| Formula | Case | Functional | Remark | Result |
|---|---|---|---|---|
| acid dissociation [VO2F(OH)]⁻ ⇌ [VO3F]²⁻ + H⁺ in aqueous solution | - | LC-ωPBE-D3(BJ)/SMD//B3LYP-D4 with no outer waters and a literature proton hydration energy | the same calculation in ωB97M-V/SMD missed its lab check; the method's mean absolute error on like measurements is 4.1 log units | pKa at 25 °C 15.4 |
| clean Mo(110) surface | surface Mo atom (bonded to H and 10 Mo, and to C of the adsorbate; 0.1 Å above the adsorbate-free surface's top heavy atom; one of 2 alike) beside the adsorbed product of the step Me* → CH2* + H* (earlier: Me is adsorbed alone), adsorbate coverage of 0.89 per nm² | RPBE ΔSCF on r2SCAN+rVV10 geometries | the product may have lower forms | core-level Mo 3d5/2 binding energy (from the Fermi level, calibrated to one measured line) 227.82 eV; core-level Mo 3d5/2 binding-energy shift (relative to the substrate's own line) -0.08 eV |
| the gas-phase abstraction MoO2I2 + SiH3 → MoO2I + SiH3I | - | CCSD(T)//ωB97X-D3(BJ) | the same calculation in ωB97M-V missed its lab check on transition metals' reaction enthalpies | reaction enthalpy at 298 K -23.9 kJ/mol |
| BBB* → B2* + B* on the Si-terminated TaSi2(10-12) surface | - | harmonic transition-state theory on r2SCAN+rVV10//rev-vdW-DF2 | the same calculation in rev-vdW-DF2 missed its lab check on barriers; the surface itself rearranges; the saddle has no imaginary mode on a rigid slab | log10 of the forward rate constant in s⁻¹ (200 °C) 7.8; log10 of the forward rate constant in s⁻¹ (300 °C) 8.7; log10 of the forward rate constant in s⁻¹ (400 °C) 9.3 |
| 180° domain wall on (010) in ferroelectric orthorhombic Pca2_1 ZrO2 with Y substituted for Zr at the wall | no sign change of the tetragonal X2⁻ mode, polar layers in register, net charge -1, defect at fractional position (0, 0, 0) of the nonpolar parent, wall area 54 Å² per defect | r2SCAN on r2SCAN+rVV10 geometries | not checked against measurements; uncorrected for its images' field, which can attract the wall | binding energy to the wall (positive if they attract) 0.132 eV; size of its energy difference between the two domains 0.002 eV |
| isolated neutral Be–Sc diatomic system | unrestricted formalism, lowest electronic state obtained | scalar-relativistic r2SCAN | - | expectation value of S² (1.3 Å apart) 0.79; expectation value of S² (1.4 Å apart) 0.81; expectation value of S² (1.5 Å apart) 0.82; expectation value of S² (1.6 Å apart) 3.86; expectation value of S² (1.8 Å apart) 3.81; expectation value of S² (2 Å apart) 3.79 |
| the gas-phase dissociation OsBr4⁻ → OsBr3⁻ + Br | - | ωB97M-V//ωB97X-D3(BJ) | not checked against measurements | dissociation energy at 0 K 2.93 eV |
| O-precovered Ru(0001) (0.25 ML, hcp sites, 2×2) | Ti atom (in Cl3Ti; bonded to 3 Cl, and to 2 O and Ru of the surface) of the adsorbed product of the step TiCl4 → TiCl3* + Cl*, adsorbate coverage of 0.99 per nm² | r2SCAN+rVV10 | the product may have lower forms | shortest bond length Ti-Cl 2.21 Å; longest bond length Ti-Cl 2.48 Å; shortest bond length Ti-O (to the surface) 1.83 Å; longest bond length Ti-O (to the surface) 1.88 Å; bond length Ti-Ru (to the surface) 2.66 Å; height above the adsorbate-free surface's top heavy atom 1.4 Å |
| reaction SiCl* → Cl* + Si* on Sc/Si-terminated ScSi(010) (axes c < a < b) | - | harmonic transition-state theory on r2SCAN+rVV10//rev-vdW-DF2 | the same calculation in rev-vdW-DF2 missed its lab check on barriers; a bond is so stretched that an adsorbate may be little more than its pieces | log10 of the forward rate constant in s⁻¹ (200 °C) 12.4; log10 of the forward rate constant in s⁻¹ (300 °C) 12.4; log10 of the forward rate constant in s⁻¹ (400 °C) 12.4 |
| the gas-phase dissociative electron attachment e⁻ + InClBr2 → InClBr + Br⁻ | - | ωB97M-V//ωB97X-D3(BJ) | not checked against measurements | thermochemical threshold energy at 0 K -0.12 eV |
| gaseous AlS | name: aluminium monosulfide | ωB97X-D3(BJ) | - | Al-S distance 2.022 Å |
| gas-phase reaction SiF2I2 → SiF2 + I2 | - | optB88-vdW//PBE0-D3(BJ) | the same calculation in ωB97M-V missed its lab check on main-group barriers | activation enthalpy at 298 K (one step) 271.1 kJ/mol |
| gaseous MoO2F⁺ | singlet, cation of: fluorodioxomolybdenum | ωB97X-D3(BJ) | - | zero-point energy 0.246 eV |
| protolytic equilibrium [Ru(OH)3(H2O)3] ⇌ [Ru(OH)4(H2O)2]⁻ + H⁺ in aqueous medium | - | PBE0-D3(BJ)/SMD//B3LYP-D4 with no outer waters and a literature proton hydration energy | the same calculation in ωB97M-V/SMD missed its lab check; the method's mean absolute error on like measurements is 4.1 log units | pKa at 25 °C 13.3 |
| bare TiN(100) surface | reaction Mo(NtBu)2(NMe2)2 → Mo(NtBu)2(NMe2)* + NMe2* (Mo(NtBu)2(NMe2)2 = bis(tert-butylimido)bis(dimethylamido)molybdenum) at a full inhibitor layer of trimethoxy(propyl)silane (bound by Si(nPr)(OMe)3 → SiC5H13O2* + CH3O*; 1.7 per nm²), 1.78 nm² periodic slab, gas held at 10 Pa | transition-state theory on optB88-vdW//r2SCAN+rVV10 | not checked against measurements; a product has no bond to the surface, and might desorb; its electronic state is in doubt; the product can fall back, so it assumes a further step that takes 1 s; with estimated vibrations | log10 of the net rate per site in s⁻¹, ignoring competing reactions (150 °C) -22.4; log10 of the net rate per site in s⁻¹, ignoring competing reactions (250 °C) -19.6; log10 of the net rate per site in s⁻¹, ignoring competing reactions (350 °C) -18.9 |
| Mg/Ti co-substituted wurtzite GaN with cation-site fractions of 8.33% Mg and 8.33% Ti | (0001) epitaxial film, 0% biaxial strain, alloy modeled by one Ga40Mg4Ti4N48 SQS | r²SCAN | not checked against measurements | static permittivity perpendicular to c (at fixed strain) 10.28; static permittivity along c (at fixed strain) 11.97 |
| R-type WS2 homobilayer switching from AbA BcB to AbA CaC stacking by interlayer sliding | out-of-plane pressure of 2 GPa, stacking labeled bottom to top, anions in uppercase | r2SCAN+rVV10 | not checked against measurements | lattice constant (fixed at the lone layer's) 3.173 Å; change in the electrostatic potential step (vacuum above minus below) 163.7 mV; switchable 2D polarization (half the magnitude of the change in the vertical dipole per area) 0.725 pC/m; sliding barrier 24.55 meV per unit cell; sliding barrier per area 2.815 meV/Å²; peak interlayer shear stress 772 MPa |
| one tungsten atom on an unsupported 1H-WSe2 monolayer with a pair of selenium vacancies stacked directly above one another in the two faces | - | RPBE on r2SCAN+rVV10 geometries | not checked against measurements; assumes that the spin changes freely; leaving the opening costs more | barrier to pass through the sheet from where it lands 2.12 eV |
| yttrium and fluorine co-doped monoclinic HfO2 (P21/c) with cation-site and anion-site dopant fractions of 6.25% and 3.12% respectively | σ = 0, single SQS configuration, Hf30Y2O62F2 | r2SCAN+rVV10 | - | density 9.815 g/cm³; effective polar phonon frequency 342 cm-1 |
| low quartz (SiO2) | complex of B substituting for Si and P substituting for Si, charge +1, spin 1/2, about C1 symmetry, nucleus: O with 1 B at 1.47 Å and 1 Si at 1.67 Å, with the most spin | DD-PBE0 on HSE06 geometries | - | isotropic ¹⁷O hyperfine coupling a -57.9 MHz; axial ¹⁷O hyperfine coupling b (A∥ = a + 2b) -87.3 MHz; quadrupole coupling eQVzz/h of ¹⁷O 9.50 MHz; net spin on the atom (in its Voronoi cell) 0.527 electrons |
| gas-phase reaction Sc(NMe2)3 → ScH(NMe2)2 + MeN=CH2 | - | transition-state theory on PBE0-D3(BJ) | not checked against measurements; the saddle lies below the separated products | log10 of the high-pressure rate constant in s⁻¹ (200 °C) -3.3; log10 of the high-pressure rate constant in s⁻¹ (300 °C) 0.7; log10 of the high-pressure rate constant in s⁻¹ (400 °C) 3.4 |
| amorphous Si3N4 with 4.3 NH2 and 4.3 NH per 100 Å² of surface | reaction [C2H3O2]* + Mo(CO)6 → [C2H3O2]Mo(CO)5* + CO at a full inhibitor layer of acetic acid (bound by AcOH + NH2* → C2H3O2* + NH3; 4.3 per nm²), less one molecule per cell,, 1.16 nm² periodic slab, gas held at 10 Pa | transition-state theory on rev-vdW-DF2//r2SCAN+rVV10 | not checked against measurements; its edge-sharing tetrahedra may be unusually reactive; one patch of a glass that a learned potential made; the slab has a lower form; with estimated vibrations | log10 of the net rate per site in s⁻¹, ignoring competing reactions (150 °C) -9.1; log10 of the net rate per site in s⁻¹, ignoring competing reactions (250 °C) -7.3; log10 of the net rate per site in s⁻¹, ignoring competing reactions (350 °C) -6.1 |
| polar orthorhombic (Pca21) HfO2 with Sr on 3.12% of the cation sites and compensating vacancies on 1.56% of the O sites | clamped to the polar phase's (001) plane at -1% biaxial strain, in its own lowest orientation, one quasi-random Hf31SrO63 cell | LDA | not checked against measurements | shortest edge of the pseudocubic cell 4.932 Å; middle edge of the pseudocubic cell 5.055 Å; longest edge of the pseudocubic cell 5.141 Å |
| amorphous Ga-Zn-O with Ga:Zn = 1:2 | Zn atom (bonded to 4 O; 2.12 Å from the defect) at an O vacancy (charge +2; the missing O was bonded to 4 Zn; nearest metals Zn at 2.1 Å, Zn at 2.4 Å, Zn at 2.5 Å, Zn at 2.9 Å and Ga at 3.0 Å) | r²SCAN | not checked against measurements; a learned potential made the glass; includes a lasting rearrangement of the glass; without the cell's charged background, about 0.2 eV higher per unit of positive charge; with the core hole its sign may differ | initial-state Zn 1s binding-energy shift (relative to its element's mean in the defect-free film) 0.51 eV; initial-state Zn 1s binding-energy shift (relative to the same atom without the defect) 0.43 eV |